[r2SCAN] Y2Mn2O3Se2 (I4/mmm): magnetic moment = 0.00 μB per atom